Calculated properties

Formula; Symmetry; Method; Onset of direct absorption at 1 per μm [eV]; Theoretical onset above band gap [eV]; Onset of direct absorption at 10 per μm [eV]; Direct absorption at 589 nm [per μm]; Efficiency of an ideal solar cell 0.5 μm thick by direct absorption [%]
orthorhombic CuGeO3; -; r2SCAN+rVV10 shifted to the HSE06 gap; 3.91; 0.03; 3.94; 0.00; 0.1
PbMgF6; R-3; r2SCAN shifted to the HSE06 gap; 5.65; 0.20; 5.94; 0.00; 0.0
BPS4; P222; r2SCAN+rVV10 shifted to the HSE06 gap; 3.61; 0.20; 4.22; 0.00; 0.8
Co2HTeO6; P1; r2SCAN+U shifted to the HSE06 gap; 3.97; 0.11; 4.09; 0.00; 0.0
BaMgGeS4; Fdd2; r2SCAN+rVV10 shifted to the HSE06 gap; 4.24; 0.36; 4.61; 0.00; 0.0
C20H12ClO2PS; P-1; r2SCAN+rVV10 shifted to the HSE06 gap; 3.49; 0.04; 3.74; 0.00; 1.3
C4H16Br6N2Sn; Pnnm; r2SCAN+rVV10 shifted to the HSE06 gap; 3.26; 0.43; 3.92; 0.00; 2.2
Cs3GeAsSe5; P21/c; r2SCAN+rVV10 shifted to the HSE06 gap; 2.79; 0.05; 3.05; 0.00; 7.1
C6H4CsNO3; P21/c; r2SCAN+rVV10 shifted to the HSE06 gap; 3.82; 0.05; 3.87; 0.00; 0.2
Cs2RbMgH5; Immm; r2SCAN shifted to the HSE06 gap; 3.53; 0.44; 4.45; 0.00; 0.9
Cs2Cu(CO3)2; C2/m; r2SCAN shifted to the HSE06 gap; 3.81; 0.08; 3.81; 0.00; 0.2
Sr3Ce(CO3)3(PO4); R3m; r2SCAN+U shifted to the HSE06 gap; 6.76; 2.01; 8.21; 0.00; 0.0
C12H10Cl2N2Zn; P-1; r2SCAN+rVV10 shifted to the HSE06 gap; 3.27; 0.12; 3.36; 0.00; 2.3
C14H12BBrF4O2; P-1; r2SCAN+rVV10 shifted to the HSE06 gap; 4.81; 0.06; 4.85; 0.00; 0.0
Na2SrPaF8; I-4m2; r2SCAN shifted to the HSE06 gap; 5.46; 2.28; 8.94; 0.00; 0.1
C22H32Na2O16; P-1; r2SCAN+rVV10 shifted to the HSE06 gap; 4.28; 0.02; 4.79; 0.00; 0.0